Compound	Space group	System	Theory	Remark	Result
Cu(hfac)(vtms) adsorbed on Al-terminated θ-CuAl2(001) precovered with 5.5 CH3 per nm²	-	1.83 nm² cell, hfac: hexafluoroacetylacetonate, vtms: vinyltrimethylsilane, SiC5H12	rev-vdW-DF2	the surface itself rearranges; the layer rearranges into a higher form than its reference, and a lower one may exist; it may split as it lands	q_Bader(ads) -2.23 e; ΔΦ (after minus before adsorption) -0.05 eV; highest adsorbate normal-mode frequency (harmonic approximation) 3113 cm^-1
clean a-InGaZnO4 slab	-	surface Zn atom (bonded to 3 O, and to Cl of the adsorbate; 1.6 Å below the adsorbate-free surface's top heavy atom; one of 2 alike) beside reacted MoO2Cl2 (split into ClMoO2 (on Ga and O) and Cl (on Zn)), θ = 0.86 nm⁻²	r2SCAN on r2SCAN+rVV10 geometries	one small patch, and a learned potential made the glass; other products may be lower	ground-state partial charge on Zn from Bader analysis 1.28 e; QTAIM charge of Zn in the presence of the core hole, including the hole's charge 1.86 e; initial-state Zn 2p3/2 CLS range over like atoms (max − min) 0.14 eV
unimolecular decomposition SnH3(NH2)⁻ → H + SnH2(NH2)⁻ in vacuum	-	-	ωB97M-V//ωB97X-D3(BJ)	not checked against measurements; the ion is at best metastable	reaction energy for dissociation at 0 K 0.98 eV
wurtzite AlN with Mg on 16.7% of the cation sites and Ta on 8.33% of the cation sites	-	(0001) film at -3% biaxial strain, one quasi-random Al36Mg8Ta4N48 cell	r2SCAN+rVV10	this method missed its lab check	kt2 (electromechanical coupling) 4.0 %
cubic Al3Sc (scandium trialuminide)	Pm-3m	Zn(Sc) defect	r²SCAN	-	Zn Bader charge -0.40 e; Zn magnetic moment 0.0 μB; relaxation volume -1.1 Å³; closest Zn-Al contact 2.83 angstrom
RhO(CH2CHCHCH2)(ads) on Rh(111)	-	-	rev-vdW-DF2	-	shortest Rh(adsorbate)–Rh(surface) bond length 2.58 angstrom; d(C_ads–Rh_surf), shortest 2.17 angstrom; d(O_ads–Rh_surf), shortest 2.00 angstrom; maximum C-C bond length within the adsorbate 1.47 angstrom; length of the longest Rh-C bond within the adsorbed species 2.14 angstrom; Rh-O bond length of the adsorbed species 1.98 angstrom
HfO2 on InGa3Zn2O8 (both amorphous)	-	O atom (bonded to 2 Ga at 1.87 to 1.96 Å and 1 In at 2.24 Å; 2.7 Å from the defect's centre; 2.5 Å into the amorphous InGa3Zn2O8 from the interface) at an O vacancy (charge 0; 2.5 Å into the amorphous InGa3Zn2O8 from the interface) in a stack	r2SCAN ΔSCF on HSE06 geometries	atoms' shifts narrowly missed their lab check; one small model of the interface	O 1s core-level shift relative to the same atom in the defect-free structure 0.09 eV
gas-phase reaction AlH2(SMe) → AlH2 + SMe	-	-	a collision-limit estimate on ωB97M-V//PBE0-D3(BJ)	not checked against measurements	maximum possible log10 k∞ at 200 °C, k∞ in s⁻¹ -24.7; maximum possible log10 k∞ at 300 °C, k∞ in s⁻¹ -17.3; maximum possible log10 k∞ at 400 °C, k∞ in s⁻¹ -12.1